First-principles data

RPBE//r2SCAN+rVV10 gives the etch reaction LaF3(s) + 2 PEt3(g) → LaF3(PEt3)2(g) of LaF₃ bulk phase in P-3c1 (remark: only r2SCAN+rVV10 has a lab check's verdict) an overall reaction energy per removed atom of 1.55 eV.